Within DFT (LDA), LaYBiTe (lanthanum yttrium bismuth telluride) (#160) is found to have a density of states N(E) averaged over approximately EF ± 0.2 eV of 0.429 states/eV per atom and a ⟨vF⟩ of 6.424 10⁵ m/s.
A (001) film of intermetallic Sc3Ir2Ga4 (about 14 Å thick (on the ordered crystal's own axes), with Pb for the outermost Ga) was studied in hybrid DFT (HSE06), where its density of states N(E) averaged over approximately EF ± 0.2 eV equals 0.285 states/eV per atom.
A sheet of HfTiSSe3 (#12) (2 layers) was studied in SOGGA, where its density of states N(E) averaged over approximately EF ± 0.2 eV equals 0.143 states/eV per atom.
Within DFT (r2SCAN), Sr2Mn3As2O2 (100) (#139) (5.8 Å film) is found to have a density of states N(E) averaged over approximately EF ± 0.2 eV of 0.486 states/eV per atom, a spin polarisation of the electronic states near the Fermi level of 8.32 % and a largest single-site spin moment (m_max) of 4.073 μ_B.
Within DFT (PBEsol), intermetallic AgAl (#11) is found to have a density of states N(E) averaged over approximately EF ± 0.2 eV of 0.232 states/eV per atom.
Within GAM, SnSi4C2Ge3 (#44) (remark: doubtful) is found to have a density of states N(E) averaged over approximately EF ± 0.2 eV of 0.120 states/eV per atom.
Within AM05, L21 ScCu2Al (110) (4.3 Å film) is found to have a density of states N(E) averaged over approximately EF ± 0.2 eV of 0.505 states/eV per atom.
intermetallic Zr2RhNi6 (001) (#12) (12.0 Å film) was studied in DFT (PBEsol), where its density of states N(E) averaged over approximately EF ± 0.2 eV equals 1.205 states/eV per atom.
CaP3 (calcium phosphide) (#12) was studied in DFT (PBEsol), where its density of states N(E) averaged over approximately EF ± 0.2 eV equals 0.066 states/eV per atom.
Within DFT (PBEsol), a (100) film of Ca2CuFeO3S (about 8 Å thick) is found to have a density of states N(E) averaged over approximately EF ± 0.2 eV of 0.275 states/eV per atom, a spin polarisation of the electronic states near the Fermi level of -49.90 % and a largest single-site spin moment (m_max) of 3.493 μ_B.
intermetallic TiPt3 (100) (#139) (3.9 Å film) was studied in DFT (r2SCAN), where its density of states N(E) averaged over approximately EF ± 0.2 eV equals 0.755 states/eV per atom.
Within r2SCAN+rVV10, intermetallic YNi2In (10-10) (#194) (3.8 Å film) is found to have a density of states N(E) averaged over approximately EF ± 0.2 eV of 0.702 states/eV per atom.